Simulation summary

Formula & Space group & Method & Pt RMS displacement per axis at 298 K [Å] & Cd RMS displacement per axis at 298 K [Å] \\
\hline
Pt$_{3}$Cd & Cmmm, No. 65 & r2SCAN & 0.073 & 0.074 \\